Calculations on Rh_3/RuO2(110) (clean surface) (lowest-energy structure found, unreacted with the surface) with PBEsol (remark: the same calculation in r2SCAN+rVV10 missed its lab check; the slab's magnetism may be an artefact; its magnetic state differs between methods) yield an energy per atom relative to the bulk metal of 1.89 eV and a binding energy per atom relative to free atoms (positive = bound) of 4.79 eV.

Calculations on a 6-atom Fe cluster on bare monoclinic HfO2(-111) (lowest form found, unreacted with the surface) with r²SCAN+rVV10 (remark: this method missed its lab check) yield an energy per atom relative to the bulk metal of 1.64 eV, a binding energy per atom relative to free atoms (positive = bound) of 3.24 eV, a dissociation energy into adsorbed 4-atom and 2-atom clusters of 2.27 eV and a dissociation energy into adsorbed 3-atom and 3-atom clusters of 2.28 eV.

Calculations on 3-atom tantalum nucleus on α-cristobalite SiO2(101) bearing 4.9 single (non-geminal) silanols per nm² (lowest-energy structure found, unreacted with the surface) with PBEsol (remark: the same calculation in r2SCAN+rVV10 missed its lab check; may include a change of the surface itself; a much lower form may have been missed; rests on an intact structure that is metastable against reacting with the surface; a cluster reacted with the surface in this method; the heaped form may be barely stable, or a saddle) yield an energy per atom relative to the bulk metal of 4.19 eV and a binding energy per atom relative to free atoms (positive = bound) of 4.74 eV.

With rev-vdW-DF2, we obtain for W2 cluster on freestanding monolayer MoS2 with one in 16 top S atoms missing (lowest-energy structure found, unreacted with the surface) (remark: the same calculation in r2SCAN+rVV10 missed its lab check; rests on an intact structure that is metastable against reacting with the surface; the flat form isn't level) an energy per atom relative to the bulk metal of 3.26 eV and a binding energy per atom relative to free atoms (positive = bound) of 5.47 eV.

With r²SCAN+rVV10, we obtain for a 4-atom Rh cluster on Si(111), with one CH3 on each top Si atom (lowest form found, unreacted with the surface) (remark: this method missed its lab check; rests on an intact structure that is metastable against reacting with the surface) an energy per atom relative to the bulk metal of 3.14 eV, a binding energy per atom relative to free atoms (positive = bound) of 2.65 eV and a dissociation energy into adsorbed 2-atom and 2-atom clusters of 1.90 eV.

Calculations on Ru_2 on clean Ge(100)-p(2×2) with buckled dimers (energetically lowest form found, including reactive binding to the surface) with PBEsol (remark: the same calculation in r2SCAN+rVV10 missed its lab check; an atom lies within the surface; it reacts with the surface, and a lower structure may well be missing) yield an energy per atom relative to the bulk metal of 1.41 eV and a binding energy per atom relative to free atoms (positive = bound) of 6.36 eV.

With RPBE, we obtain for Pd_6 on NH-terminated TiN(111), NH filling every site of the next N layer (lowest-energy structure found, unreacted with the surface) (remark: the same calculation in r2SCAN+rVV10 missed its lab check; the program warned about an electronic state; this method wrongly makes the bulk metal magnetic; a cluster changed between flat and heaped in this method; an idealized termination; the flat form isn't level) an energy per atom relative to the bulk metal of 1.39 eV.

With r²SCAN+rVV10, we obtain for Co_4 cluster on the clean W-terminated WC(0001) surface (lowest-energy structure found, unreacted with the surface) (remark: this method missed its lab check; the reference is hcp Co, though this method puts fcc lower) an energy per atom relative to the bulk metal of 0.37 eV.

With RPBE, we obtain for a 4-atom palladium cluster supported on bare β-Mo2N(001) (lowest-energy structure found, unreacted with the surface) (remark: the same calculation in r2SCAN+rVV10 missed its lab check; this method wrongly makes the bulk metal magnetic) an energy per atom relative to the bulk metal of -0.11 eV.

Calculations on cluster of 2 Cu atoms on Ru(0001) (lowest-energy structure found, unreacted with the surface) with r²SCAN+rVV10 (remark: this method missed its lab check) yield an energy per atom relative to the bulk metal of 0.39 eV and a binding energy per atom relative to free atoms (positive = bound) of 3.75 eV.

With r²SCAN+rVV10, we obtain for a 3-atom Ru cluster on bare wurtzite ZnO(10-10) (lowest form found, unreacted with the surface) (remark: this method missed its lab check; the flat form isn't level) an energy per atom relative to the bulk metal of 2.84 eV and a binding energy per atom relative to free atoms (positive = bound) of 3.83 eV.

Calculations on a 3-atom Mo cluster on hydroxylated α-Al2O3(0001), with 15.3 bridging OH per nm² (lowest-energy structure found, unreacted with the surface) with r²SCAN+rVV10 (remark: this method missed its lab check) yield an energy per atom relative to the bulk metal of 3.87 eV and a binding energy per atom relative to free atoms (positive = bound) of 2.11 eV.

With RPBE, we obtain for a 3-atom Pd cluster on Co(0001) (lowest form found, unreacted with the surface) (remark: the same calculation in r2SCAN+rVV10 missed its lab check; this method wrongly makes the bulk metal magnetic) an energy per atom relative to the bulk metal of 0.08 eV.

Calculations on cluster of 3 Co atoms on Ag(111) (lowest-energy structure found, unreacted with the surface) with r²SCAN+rVV10 (remark: this method missed its lab check; the reference is hcp Co, though this method puts fcc lower) yield an energy per atom relative to the bulk metal of 1.83 eV.

Calculations on Ir_3/IrO2(110) (clean surface) (lowest-energy structure found, unreacted with the surface) with PBEsol (remark: the same calculation in r2SCAN+rVV10 missed its lab check; the thin slab distorts) yield an energy per atom relative to the bulk metal of 2.24 eV and a binding energy per atom relative to free atoms (positive = bound) of 6.13 eV.

With r²SCAN+rVV10, we obtain for a 2-atom Pd cluster on a single sheet of h-BN (lowest-energy structure found, unreacted with the surface) (remark: this method missed its lab check; this method wrongly makes the bulk metal magnetic) an energy per atom relative to the bulk metal of 2.88 eV.

With r²SCAN+rVV10, we obtain for a 3-atom Ir cluster on β-Si3N4(10-10) with 4.5 NH2 and 4.5 NH per nm² (lowest form found, unreacted with the surface) (remark: this method missed its lab check; may include a change of the surface itself; rests on an intact structure that is metastable against reacting with the surface) an energy per atom relative to the bulk metal of 3.43 eV and a binding energy per atom relative to free atoms (positive = bound) of 4.15 eV.

Calculations on Ta_2/AlN(10-10) (clean surface) (lowest-energy structure found, unreacted with the surface) with rev-vdW-DF2 (remark: the same calculation in r2SCAN+rVV10 missed its lab check; rests on an intact structure that is metastable against reacting with the surface) yield an energy per atom relative to the bulk metal of 2.85 eV and a binding energy per atom relative to free atoms (positive = bound) of 5.40 eV.

Calculations on cluster of 6 Pd atoms on Cu(111) (lowest-energy structure found, unreacted with the surface) with RPBE (remark: the same calculation in r2SCAN+rVV10 missed its lab check; a larger cell may hold a lower, longer shape; this method wrongly makes the bulk metal magnetic) yield an energy per atom relative to the bulk metal of 0.23 eV.

With PBEsol, we obtain for a 3-atom Co cluster on Si0.5Ge0.5(100)-(2×1), with one H on each dimer atom (lowest form found, including any reaction with the surface) (remark: the same calculation in r2SCAN+rVV10 missed its lab check; an atom lies within the surface; it reacts with the surface, and a lower structure may well be missing; its magnetic state differs between methods) an energy per atom relative to the bulk metal of 1.03 eV and a binding energy per atom relative to free atoms (positive = bound) of 4.79 eV.

Calculations on a 4-atom W cluster on Ti(0001) (lowest form found, unreacted with the surface) with PBEsol (remark: the same calculation in r2SCAN+rVV10 missed its lab check; the program warned about an electronic state; the slab's magnetism may be an artefact) yield an energy per atom relative to the bulk metal of 1.44 eV, a binding energy per atom relative to free atoms (positive = bound) of 7.70 eV and a dissociation energy into adsorbed 2-atom and 2-atom clusters of 1.56 eV.

Calculations on a 2-atom Co cluster on Rh(111) (lowest form found, unreacted with the surface) with r²SCAN+rVV10 (remark: this method missed its lab check; the slab's magnetism may be an artefact; the reference is hcp Co, though this method puts fcc lower) yield an energy per atom relative to the bulk metal of 0.94 eV.

Calculations on a 3-atom Pd cluster on bare NiSi(010), in the setting Pnma, whose b is the shortest axis (energetically lowest form found, including reactive binding to the surface) with RPBE (remark: the same calculation in r2SCAN+rVV10 missed its lab check; may include a change of the surface itself; it reacts with the surface, and a lower structure may well be missing; this method wrongly makes the bulk metal magnetic; the thin slab distorts; the surface is metastable, as it has a lower form) yield an energy per atom relative to the bulk metal of -1.03 eV.

With r²SCAN+rVV10, we obtain for Co_5 cluster on the clean distorted cubic TaN(100) surface (lowest-energy structure found, unreacted with the surface) (remark: this method missed its lab check; the slab's magnetism may be an artefact; a soft, vacancy-free slab, unlike the real crystal; the reference is hcp Co, though this method puts fcc lower) an energy per atom relative to the bulk metal of 1.22 eV.